HISS gives O vacancy with added Cl near the amorphous HfO2/amorphous SiO2 interface (5.5 Å into the amorphous HfO2 from interface 1) (remark: one site in one model; shallow levels aren't counted; includes a wider rearrangement of the stack; its depth differs with its charge) an equilibrium charge state for E_F = E_VBM of a-HfO2 of 3 e and a q(E_F = E_CBM), a-HfO2 of -1 e.